Computed values

BaSr2TiSn2O9 (P3m1) | DFT-PBEsol | average volume per atom: 13.1 Å³ per atom
NbTiSi (I4/mmm) | DFT (r2SCAN) | average DOS within approximately ±0.2 eV of the Fermi level: 0.600 states/eV per atom
TiAu2 (I4/mmm), +2.4% biaxial strain in the (100) plane, other dimensions held | hybrid DFT (HSE06) | magnetic moment per atom: 0.32 Bohr magnetons per atom
Zr2Pt2GaP (I-42d) | DFT (r2SCAN) | softest optical mode frequency at q = 0 (negative if unstable): 82.05 cm⁻¹ | κl,avg (300 K): 6.972 W m-1 K-1 | κph(300 K) perpendicular to the c axis: 7.184 W m-1 K-1 | lattice contribution to the c-axis thermal conductivity at 300 K: 6.548 W m-1 K-1 | mean phonon thermal conductivity κph at 300 K, excluding phonon-isotope scattering: 7.074 W m-1 K-1